Simulation summary

[r2SCAN] AuGa5Sc3(10-10) slab (space group P-62m), top layer ScAuGa, then Ga and, on the other side, top layer Ga, then Ga and Sc: surface energy averaged over both terminations = 1.29 J/m^2, average tensile surface stress (τ11 + τ22)/2 = 1.7 N/m
[r²SCAN+rVV10 with HSE06 band edges] 2H-tungsten(IV) selenide, point defect N_{i}: no. of unpaired e⁻ (charge +1) = 0.00, no. of unpaired e⁻ (charge 0) = 1, no. of unpaired e⁻ (charge -1) = 0.00
[r2SCAN] Al12Ru4Y3(10-10) slab (space group P63/mmc), top layer half a plane of Y, then 4 Al: work function = 3.66 eV
[r2SCAN] GaN0.929As0.071 (space group P63mc), random alloy: E_f = -0.54 eV/atom
[r2SCAN] ZnGa4As4S (space group R3m), neutral S vacancy, S-rich: formation energy without structural relaxation = 4.21 eV, variation of the total magnetic moment = 0.0 μB
[r2SCAN] Sc2S1.1Se1.9 (space group Fddd), chemically disordered alloy: mixing energy = 6.2 meV atom⁻¹, Ω (regular solution model) = 0.045 eV per shared site, mass density = 3.95 g/cm3, volume in excess of the Vegard's law prediction = 0.0 %
[HSE06] Ca3VCl8 (space group R-3m): theoretical Eg (monolayer) = 4.51 eV
[HSE06] PbZrO3 (space group I4/mcm), (110) surface, ending in O over Zr2O2, from the bulk band edges: CBM depth below vacuum = 2.35 eV